the reaction MoO2(acac)2* → MoO2(CH3C(O)CC(CH3)O)(acac)* + H* on Mo(110) precovered with 24.0 B per nm² (1.75 nm² cell, acac: acetylacetonate) was studied in harmonic transition-state theory on rev-vdW-DF2 (remark: this method missed its lab check on clean surfaces' barriers; a ligand has nearly left the adsorbed molecule; the barrier may be too high, as the path starts above the reactants' lowest state; the search may have missed a lower arrangement of the layer; may be too fast, as any rise to the separated fragments isn't counted), where its log10 of the forward rate constant in s⁻¹ (200 °C) equals -4.3, its log10 of the forward rate constant in s⁻¹ (300 °C) equals -1.3 and its log10 of the forward rate constant in s⁻¹ (400 °C) equals 0.9. Within harmonic transition-state theory on RPBE//rev-vdW-DF2, the reaction RhCl(CO)2* → Rh(CO)2* + Cl* on Rh(211) precovered with 10.3 B per nm² (1.07 nm² cell) (remark: it may split as it lands; may be too fast, as any rise to the separated fragments isn't counted) is found to have a log10 of the forward rate constant in s⁻¹ (200 °C) of 9.2, a log10 of the forward rate constant in s⁻¹ (300 °C) of 9.8 and a log10 of the forward rate constant in s⁻¹ (400 °C) of 10.2.